Q: What does HSE06 hybrid DFT give for C_i near the interface of nitrided SiO₂ with polar-face 4H-SiC (0.6 Å into the amorphous SiO2 from interface 2, the C face, (000-1), of 4H-SiC against nitrided SiO2, bonded to 1 C + 3 Si at charge +2, bonded to 1 C + 2 Si at charge -4) (remark: one site in one model; its depth differs with its charge; this method missed its lab check)?
A: The isotropic C1̄3 hyperfine parameter of the atom with the largest spin population, charge +1 is 395.2 MHz.